Compound  Space group  Case  Method  Result
SnSi$_7$  No. 25  -  LDA  V/N 21 Å³/atom
HfCrNbN3  I4mm  on the lattice of HfTiNbN3  GGA-PBE  mean nearest-neighbor separation 2.097 angstrom; mean bond length between the Cr site and its 6 nearest neighbours 2.211 angstrom